Calculated properties

PET-OMAD-S (machine-learned potential) predicts that SnY4PTe2 (No. 74) has an E_form of -1.30 eV per atom.
SevenNet-l3i5 (machine-learned potential) gives Pt3CrY2Si4 (No. 115) a V/N of 17.2 Å3/atom.
GGA-PBEsol gives TiZrSi (No. 189) an elastic stiffness coefficient c33 of 201.1 GPa, an elastic stiffness coefficient c44 of 108.8 GPa, a Voigt-Reuss-Hill Poisson ratio ν_VRH of 0.249, a longitudinal acoustic velocity (polycrystalline average) of 7.001 km/s, an isotropic aggregate V_S of 4.047 km/s and a Debye temperature Θ_D from the average sound velocity of 518.5 K.
HSE predicts that NiCoTa (No. 63) has a compression modulus of 252 GPa.